Computed values

Formula; Symmetry; Method; Result
ZrHf4N4; No. 87; r2SCAN; "unscreened plasma energy of free electrons 4.55 eV; least unscreened plasma energy over polarisations 4.09 eV; lowest plasmon 18.89 eV; plasmonic quality −ε1/ε2 at 633 nm 0.16; sunlight absorbed by an opaque piece 37 %; daylight through a 10 nm film 24 %"
KCrO6I; No. 14; r²SCAN+rVV10; "electrons per atom (filled shells, K 3p) 6.0; band centre from the valence band top (filled shells, K 3p) -10.27 eV; electrons per atom (filled shells, Cr 3d) 3.9; band centre from the valence band top (filled shells, Cr 3d) -3.36 eV; electrons per atom (filled shells, I 5p) 2.2; band centre from the valence band top (filled shells, I 5p) -4.93 eV"